formula; system; functional; shortest bond from adsorbate O to surface Ru [Å]; C-H bond length within the adsorbate [Å]; C-O bond length within the adsorbate [Å]
CH3O adsorbed on the (10-15) surface of Ru precovered with 1.2 chd per nm²; 1.69 nm² cell, chd: 1,3-cyclohexadiene; rev-vdW-DF2; 2.06; 1.10; 1.43